DFT results

r2SCAN+D3(BJ) run on Sc4As3S (Cmmm) finished: density of electronic states g(E) within roughly 0.2 eV on either side of the Fermi level = 0.224 states/eV per atom
r2SCAN+rVV10 run on Ta-Nb compound TaNb6 (I4/mmm) finished: density of electronic states g(E) within roughly 0.2 eV on either side of the Fermi level = 1.471 states/eV per atom
LDA run on Cr-Ru-Sn compound CrRu6Sn (P4/mmm) finished: density of electronic states g(E) within roughly 0.2 eV on either side of the Fermi level = 1.285 states/eV per atom
PBEsol run on Ti-W-Cu-Rh compound TiWCu2Rh2 (Imm2) finished: density of electronic states g(E) within roughly 0.2 eV on either side of the Fermi level = 0.989 states/eV per atom